Simulation summary

Compound	Case	Method	Remark	Electric quadrupole coupling constant C_Q of the O-17 nucleus [MHz]	EFG asymmetry parameter η
a-InZnO (In:Zn = 1:3)	O atom (bonded to 4 Zn; 2.55 Å from the defect) at an O vacancy (charge 0; the missing O was bonded to 1 In and 3 Zn; nearest metals Zn at 1.6 Å, Zn at 1.8 Å, In at 1.9 Å, Zn at 3.1 Å and Zn at 3.2 Å)	DFT-r2SCAN	such values missed their lab check; a learned potential made the glass; it may ionize in a larger cell	3.34	0.59